According to DFT-LDA, Hf substituting for Ti in TiPtCu4 in F-43m (1 in 4) (remark: doubtful: it includes the strain energy of another functional's geometry) has a substitutional energy of -0.9 eV.
At the DFT (PBEsol) level, Hg_Ag (8-fold site) in weberite-type AlZnAg2F7 (1 in 8) (remark: doubtful) shows a substitutional energy of 0.5 eV.
According to PET-OMat-S (machine-learned potential), Ti_Ni in B20 nickel monosilicide in P213, cubic (1 in 16) has a substitutional energy of -0.4 eV.
According to r2SCAN+rVV10, Sn_Si (6-fold site) in Al2Fe3Si3 in P-1, triclinic (1 in 12) (remark: doubtful: it includes the strain energy of another functional's geometry) has a substitutional energy of 1.6 eV.
At the HSE06 hybrid DFT level, Ge substituting for Cu in L12 PdCu3 in Pm-3m (1 in 24) (remark: doubtful: it includes the strain energy of another functional's geometry) shows a substitutional energy of -1.0 eV.
At the rVV10 level, Sn substituting for Ga (site 2 of 8) in Ga8Se5S3 in P3m1 (1 in 24) shows a substitutional energy of 1.3 eV.
At the r2SCAN+rVV10 level, Zn_Ga (site 3 of 5) in Ga7BAs4Sb4 in Amm2, orthorhombic (1 in 14) (remark: doubtful: it includes the strain energy of another functional's geometry) shows a substitutional energy of 0.3 eV.
According to BEEF-vdW, Sn_Al in ordered Ga0.75Al0.25N in Fmm2, orthorhombic (1 in 4) has a substitutional energy of 4.8 eV.
According to PET-OMat-S+D3(BJ) (machine-learned potential), Se_Cl in InNa3Cl6 in R-3, rhombohedral (1 in 18) has a substitutional energy of 3.2 eV.
At the r2SCAN meta-GGA level, N_S (next to 1 Cu, 1 Mn and 2 Zr) in ZrMnCuS4 in Imma, orthorhombic (1 in 16) shows a substitutional energy of 1.4 eV.
According to WC, Fe substituting for Sn in SnS2 in I41/amd (1 in 8) (remark: doubtful: it includes the strain energy of another functional's geometry) has a substitutional energy of 0.7 eV.
At the r2SCAN meta-GGA level, Pb_Sn in Sc3BSn in R-3m, rhombohedral (1 in 7) shows a substitutional energy of 0.3 eV.